Crystal  Space group  Case  Method  Formation energy [eV]
PtRh$_3$Te$_8$  C2/m  neutral boron interstitial, 36-atom host supercell, chemical potentials taken from the elemental phases  GGA-PBEsol  1.61